Computed values

LDA run on F5GaHg (space group Immm) (remark: doubtful: it includes the strain energy of another functional's geometry) finished: heat of formation = -2.23 eV per atom
MACE-MPA-0 (machine-learned potential) run on Na2SO4 (space group Cmcm) finished: heat of formation = -1.97 eV per atom [expt.: formation enthalpy = -330.9 kcal/mol (III, 298 K)]
r2SCAN+rVV10 run on Mo3Pt2Cu3 (space group R32) finished: heat of formation = 0.12 eV per atom
r²SCAN run on HfSSe5Zr2 (space group P3m1) (remark: doubtful: it includes the strain energy of another functional's geometry) finished: heat of formation = -1.62 eV per atom
HSE06 run on ZrGaNi6 (space group P4/mmm) finished: heat of formation = -0.33 eV per atom
r²SCAN run on In3N7Sc4 (space group I4/mmm), I4/mmm chemical order, 38% hetero-pairs finished: heat of formation = -1.22 eV per atom
HSE06 run on cubic perovskite PbMoO3 (space group Pm-3m) (remark: doubtful: it includes the strain energy of another functional's geometry) finished: heat of formation = -1.46 eV per atom
BLYP run on Y2Cu2Al (space group Cmmm) (remark: doubtful: it includes the strain energy of another functional's geometry) finished: heat of formation = -0.42 eV per atom
r2SCAN+rVV10 run on V3Al (space group P4/mmm) finished: heat of formation = -0.17 eV per atom
TPSS run on bixbyite yttrium oxide (remark: doubtful: it includes the strain energy of another functional's geometry) finished: heat of formation = -3.67 eV per atom [expt.: formation enthalpy = -1906.7 kJ/mol]
SevenNet-l3i5 (machine-learned potential) run on cubic Pt3Zr finished: heat of formation = -1.02 eV per atom [expt.: Pt3Zr (P63/mmc): formation enthalpy = -552 kJ/mol (298 K)]
r2SCAN+rVV10 run on Ti4AlC2O (space group P-6m2) finished: heat of formation = -1.44 eV per atom
WC run on Al4Co2Fe (space group I4/mmm) (remark: doubtful: it includes the strain energy of another functional's geometry) finished: heat of formation = -0.44 eV per atom
RPA@PBEsol run on CrZr2NbN4 (space group I-4m2), spins ferromagnetic (remark: doubtful: it includes the strain energy of another functional's geometry) finished: heat of formation = -1.26 eV per atom
r2SCAN+SOC run on C2PbSnTi4 (space group P2/m) finished: heat of formation = -0.74 eV per atom
optB88-vdW run on AlSe2Ta2 (space group R-3m) (remark: doubtful: it includes the strain energy of another functional's geometry) finished: heat of formation = -0.35 eV per atom
r²SCAN run on CrCo7 (space group P4/mmm) (remark: doubtful) finished: heat of formation = 0.12 eV per atom
RPA@r2SCAN run on Ta2BSe2 (space group R-3m) finished: heat of formation = -0.88 eV per atom
PBEsol+D3(BJ) run on Cd4S3Se (space group Pmn21) (remark: doubtful: it includes the strain energy of another functional's geometry) finished: heat of formation = -0.62 eV per atom
LDA run on HfPtSe2Te2 (space group P3m1) (remark: doubtful: it includes the strain energy of another functional's geometry) finished: heat of formation = -0.70 eV per atom
PET-OMat-S (machine-learned potential) run on HgPb3Se5Sn (space group R3m) finished: heat of formation = -0.43 eV per atom
WC run on MgPb2SeTe2 (space group Immm) (remark: doubtful: it includes the strain energy of another functional's geometry) finished: heat of formation = -0.61 eV per atom
HSE06 run on MnNb2Pd9 (space group P4/mmm) finished: heat of formation = -0.57 eV per atom
PET-MAD-S 1.6 (machine-learned potential) run on Mo3V2W2 (space group C2/m) finished: heat of formation = -0.12 eV per atom
r²SCAN run on GeSiY (space group P-6m2), P-6m2 chemical order, 100% hetero-pairs finished: heat of formation = -0.50 eV per atom
PET-OMAD-S (machine-learned potential) run on AsIn6N5 (space group P31m) finished: heat of formation = 0.03 eV per atom
SevenNet-l3i5 (machine-learned potential) run on BaRhRuSn2 (space group P4/nmm) finished: heat of formation = -0.39 eV per atom
LDA run on CSi8Sn5 (space group R3m) finished: heat of formation = 0.40 eV per atom
MACE-MPA-0 (machine-learned potential) run on AgInMgSSe2 (space group P1), P1 chemical order, 50% hetero-pairs finished: heat of formation = -0.71 eV per atom
HSE06 run on AuIn3P2Te2 (space group P-4m2) finished: heat of formation = -0.30 eV per atom
r2SCAN+rVV10 run on STeTi (space group P2/m) finished: heat of formation = -1.21 eV per atom
BLYP run on Ni6SiTi (space group P4/mmm) finished: heat of formation = -0.38 eV per atom